Calculated properties

We ran ωB97M(2)//PBE0-D3(BJ) on the gas-phase reaction SiH3Br → SiH2Br + H (remark: not checked against measurements) and found that its ΔH_rxn at 298 K is 382.8 kJ mol⁻¹.